crystal & symmetry & system & functional & result \\
\hline
MnP-type NiSi & Pnma & - & DFT (PBEsol) & longest center-to-vertex distance in the Ni coordination polyhedron 2.655 Å \\
orthorhombic Ge2NiPd & Pmn21 & -1% strain applied along the [001] axis & DFT (PBE) & longest center-to-vertex distance in the Ni coordination polyhedron 2.953 Å; ⟨ε⊥⟩ 0.351 % \\